First-principles data

With DD-PBE0 on HSE06 geometries, we obtain for the Si_La-O_i associate in hexagonal lanthana (charge +2, spin 1/2, about Cs symmetry, nucleus: La with 8 O at 2.31 to 3.20 Å, 2.59 Å from the atom with the most spin, mean of 2 alike) (remark: the isotropic part lacks core polarization) an isotropic ¹³⁹La hyperfine coupling a of -5.33 MHz and an axial ¹³⁹La hyperfine coupling b (A∥ = a + 2b) of 2.90 MHz.